1. Al₅IrTi₂ [C222]: PBEsol bulk modulus K 139 GPa
2. HgNa₂SiSeTe₃ [Cm]: PET-OMat-S (machine-learned potential) bulk modulus K 18 GPa
3. Sn₂CdPbTe₃Se [Pmmm]: PET-MAD-S 1.6 (machine-learned potential) bulk modulus K 43 GPa
4. Rb2InLaS4 [P2/m]: PBEsol bulk modulus K 43 GPa
5. AlGaIn₃P₅ [R3m]: PET-MAD-S 1.6 (machine-learned potential) bulk modulus K 70 GPa
6. Zr5Zn [P4/mmm]: MACE-MPA-0 (machine-learned potential) bulk modulus K 91 GPa
7. Hg₂CdSeTe₂ [P3m1]: Stillinger-Weber (force field) bulk modulus K 45 GPa
8. Li5PS [P4/mmm]: vdW-DF-cx bulk modulus K 44 GPa
9. NiRu₂W [P4/mmm]: HSE06 bulk modulus K 326 GPa
10. In₂Ga₂P₃Bi [Cmm2]: PBEsol bulk modulus K 61 GPa
11. HfCu₂Ba₂SeS₄ [C2/m]: MACE-MPA-0 (machine-learned potential) bulk modulus K 51 GPa
12. ZnPtLa [P6₃/mmc]: HSE06 bulk modulus K 86 GPa
13. Rh₉VHf₂ [P3̄m1]: PBEsol bulk modulus K 258 GPa
14. NbTiGe2 [P2/m]: PET-OMat-S (machine-learned potential) bulk modulus K 129 GPa
15. Sn₃PdSr₂ [Cm]: PBEsol bulk modulus K 53 GPa
16. Al₃InAsSb₃ [R3m]: PET-OMAD-S (machine-learned potential) bulk modulus K 51 GPa
17. YCuOTe [P4/nmm]: PET-OMat-S (machine-learned potential) bulk modulus K 73 GPa
18. half-Heusler BiIrHf [F4̄3m]: LDA bulk modulus K 161 GPa
19. Pb₃Pt₄Ti₄Si [Amm2]: PBEsol bulk modulus K 143 GPa
20. HfTiPt2W2 [Imm2]: HSE03 bulk modulus K 225 GPa
21. Pb3Bi2Se6 [R-3m]: rVV10 bulk modulus K 43 GPa
22. AlHgAsSe [R3m]: PBEsol+D3(BJ) bulk modulus K 67 GPa
23. SmIr2Sn2 [I4/mmm]: r²SCAN bulk modulus K 110 GPa
24. ZnBa₂O₂Cl₂ [C2/m]: PBEsol bulk modulus K 41 GPa